Crystal	Symmetry	Case	measured	Method	Remark	Theoretical smallest direct gap [eV]
rutile ZnF$_2$	-	-	band gap 7.0 eV	GW (G0W0@PBE)	-	6.982
3C-GeC	-	-	-	LDA	-	3.441
orthorhombic In$_3$P$_2$As	C222	+1.5% uniaxial strain along [010]	-	PBE+D3(BJ)	doubtful: the gap is so narrow that the bands may be crossed or inverted	0.032
Ga$_2$SeS	-	2D slab	-	r2SCAN	-	2.786
trigonal BaBeTe$_2$	P3m1	-	-	HSE03	-	1.609
monoclinic Ga$_3$AlAs$_4$	Cm	-	Ga0.75Al0.25As (alloy, F-43m): band gap 1.81 eV (film, 300 K, direct, reflectivity)	LDA	-	0.653
monoclinic ZrPtS$_4$	P2/c	-	-	optB88-vdW	-	0.942
rhombohedral Sr$_4$GeSeTe$_4$	R3m	-	-	PW91	-	1.059